Cs2Te4O9 in I-42d
functional: r²SCAN
formation energy from the elements: -1.33 eV/atom

Co6GeSi in P4/mmm
functional: r²SCAN
formation energy from the elements: -0.13 eV/atom

Ba4O6Pt in R-3c
functional: r²SCAN+rVV10
formation energy from the elements: -2.44 eV/atom

Hf14O32WZr in P1
functional: r²SCAN
formation energy from the elements: -3.67 eV/atom

PdPt4 in I4/m
functional: r²SCAN
formation energy from the elements: -0.02 eV/atom

Ca6FNSn2 in Fm-3m
functional: r²SCAN
formation energy from the elements: -1.44 eV/atom

Li3SbS4 (lithium tetrathioantimonate) in Pmn2_1
functional: HSE06
formation energy from the elements: -0.95 eV/atom

Ge8MnSn3Te12 in Cm
functional: r²SCAN+rVV10
formation energy from the elements: -0.11 eV/atom

RuSe2 in Pa-3
functional: r²SCAN+rVV10
formation energy from the elements: -0.55 eV/atom
measured: formation enthalpy -38.6 kcal/mol (298 K)

Ru3W in Pm-3m, no spin
functional: r²SCAN
formation energy from the elements: -0.01 eV/atom

Hf2ZrN4 in Cmcm
functional: r²SCANh
formation energy from the elements: -1.88 eV/atom

Al2PdZr in Cmcm
functional: r²SCAN
formation energy from the elements: -0.76 eV/atom

Sr(C3HO4N4)2·4H2O in C2/c
functional: r²SCAN+rVV10
formation energy from the elements: -0.57 eV/atom

Mo2S2Sb in P2_1/m
functional: PBEsol
formation energy from the elements: -0.62 eV/atom

PbPd2Sc in Fm-3m
functional: r²SCAN
formation energy from the elements: -0.69 eV/atom

FeSn(BO3)2 in R-3
functional: HSE06
formation energy from the elements: -2.11 eV/atom